rVV10 predicts that W2ReTe4Se2 [P3m1] has an electronic density of states near the Fermi level (within about 0.2 eV) of 0.257 states/eV per atom.
PBEsol predicts that sodium lithium chromium oxide (NaLi<sub>2</sub>CrO<sub>4</sub>) [I-42m, No. 121] (10 GPa) has a volume of 9.6 Å³/atom.
PET-OMat-S (machine-learned potential) predicts that sodium gallium iodide (Na<sub>3</sub>GaI<sub>4</sub>) [I4/mmm, No. 139] has a ΔH<sub>f</sub> of -1.15 eV/atom.
SCAN predicts that In3Al2PSb4 [C2] has an electron band mass of 0.05 mₑ.